Calculated properties

We ran DFT-HSE06 on a sheet of As2Te3 and found that its ionization potential is 5.0 eV.
We ran DFT (LDA) on a two-dimensional structure of Bi3SbSe6 and found that its ionization potential is 5.9 eV.
When a sheet of SnGeS4 is calculated with HSE06+D3(BJ), the ionization potential is 7.2 eV.
We ran HSE06@PBE on a two-dimensional structure of germanium selenide (GeSe) (-1% equibiaxial in-plane strain) and found that its ionization potential is 4.2 eV.
When a two-dimensional structure of ordered AlSe0.5S0.5 is calculated with DFT-HSE06, the ionization potential is 6.6 eV.
We ran DFT-PBEsol on a two-dimensional structure of ordered In0.75Ga0.25S (remark: doubtful) and found that its ionization potential is 6.4 eV.
We ran DFT-r2SCAN on a two-dimensional structure of mercuric chloride (HgCl2) and found that its ionization potential is 8.1 eV.
We ran AM05 on a two-dimensional structure of Sb6STe8 (+2.4% equibiaxial in-plane strain) and found that its ionization potential is 5.1 eV.
We ran SCAN on a two-dimensional structure of W2MoSe6 (with the lattice vectors of W2MoS6) and found that its ionization potential is 5.2 eV.
We ran SCAN on a two-dimensional structure of SnSSe (+1.2% equibiaxial in-plane strain) (remark: doubtful) and found that its ionization potential is 6.5 eV.
When a two-dimensional structure of ZrSnS4 (-0.5% equibiaxial in-plane strain) is calculated with DFT (LDA), the ionization potential is 6.6 eV.
When a two-dimensional structure of In8Te2Se5S is calculated with HSE06@PBE, the ionization potential is 6.2 eV.
We ran DFT (LDA) on a two-dimensional structure of GeSb2S2Te2 (-0.8% equibiaxial in-plane strain) (remark: doubtful) and found that its ionization potential is 6.4 eV.
When a two-dimensional structure of molybdenum ditelluride (MoTe2) (+2% equibiaxial in-plane strain) is calculated with LAK, the ionization potential is 5.0 eV.
When a two-dimensional structure of ordered ZrS1.5Se0.5 (with the lattice vectors of Sn2S3Se) is calculated with DFT-PBEsol, the ionization potential is 6.1 eV.
When a two-dimensional structure of InSbSeTe2 (with the lattice vectors of BiSbSeTe2) is calculated with DFT-HSE06 (remark: doubtful), the ionization potential is 5.9 eV.
When a two-dimensional structure of WTiMoS6 is calculated with DFT-PBE, the ionization potential is 6.1 eV.
We ran DFT-PBE on a two-dimensional structure of hafnium disulfide (HfS2) (uniaxially strained by +4% along a shortest lattice vector, transverse dimensions unchanged) and found that its ionization potential is 6.4 eV.
We ran PW91 on a two-dimensional structure of Cu2WS2Se2 (remark: doubtful) and found that its ionization potential is 5.5 eV.
When a sheet of GeSb2Te4 is calculated with DFT-PBEsol (remark: doubtful), the ionization potential is 4.6 eV.
When a two-dimensional structure of GeSb2SeTe3 is calculated with DFT (LDA) (remark: doubtful), the ionization potential is 5.8 eV.
We ran DFT-r2SCAN on a two-dimensional structure of Ga3TeSeS (+1.5% equibiaxial in-plane strain) and found that its ionization potential is 5.8 eV.
We ran HSEsol on a sheet of PbSe and found that its ionization potential is 5.0 eV.
When a two-dimensional structure of HfZrSnS6 (+2.4% equibiaxial in-plane strain) is calculated with DFT-r2SCAN, the ionization potential is 7.1 eV.
When a sheet of Pb2SSe is calculated with DFT-r2SCAN (remark: doubtful), the ionization potential is 4.6 eV.
When a two-dimensional structure of zinc oxide (ZnO) (+1.5% equibiaxial in-plane strain) is calculated with HSE06@PBE, the ionization potential is 5.7 eV.
We ran HSEsol on a two-dimensional structure of ordered CrI0.5Br2.5 (+2% equibiaxial in-plane strain) (remark: doubtful) and found that its ionization potential is 7.4 eV.
We ran DFT-PBE on a two-dimensional structure of ZnGe2O3 and found that its ionization potential is 4.8 eV.
We ran DFT-PBE on a sheet of Mo2SeS3 (+1.6% biaxial strain in its plane) (remark: doubtful) and found that its ionization potential is 5.5 eV.
When a two-dimensional structure of ordered Mo0.5W0.5S2 (+3% equibiaxial in-plane strain) is calculated with DFT-PBEsol, the ionization potential is 5.7 eV.
When a two-dimensional structure of ordered Sn0.5Ge0.5Se2 is calculated with DFT-PBEsol, the ionization potential is 5.8 eV.
We ran r2SCAN+D3(BJ) on a two-dimensional structure of SrSn3O4 (remark: doubtful) and found that its ionization potential is 5.6 eV.